Simulation summary

Compound  System  Method  Result
zinc-blende silicon carbide  gold-for-silicon substitution, 3C polytype, charge -2, spin 1/2, about Cs symmetry, nucleus: C with 3 Si at 1.82 to 1.84 Å and 1 Au at 2.14 Å, with the most spin  HSE06  isotropic ¹³C hyperfine coupling constant 38.7 MHz; dipolar part of the ¹³C hyperfine interaction, (A∥ − A_iso)/2 29.3 MHz; net unpaired spin inside the atomic Voronoi polyhedron 0.306 electrons; local s-channel spin population (PAW-sphere projection) 0.011 electrons; spin-up minus spin-down p occupation in the atom's PAW sphere 0.164 electrons
diamond (carbon)  defect pair of a substitutional sulfur atom and a substitutional sulfur atom, charge +1, spin 1/2, about C2h symmetry, nucleus: C with 4 C at 1.51 to 1.56 Å, 2.56 Å from the atom with the most spin, mean of 4 alike  PBEsol on HSE06 geometries  isotropic ¹³C hyperfine coupling constant 8.96 MHz; dipolar part of the ¹³C hyperfine interaction, (A∥ − A_iso)/2 1.58 MHz; net unpaired spin inside the atomic Voronoi polyhedron 0.013 electrons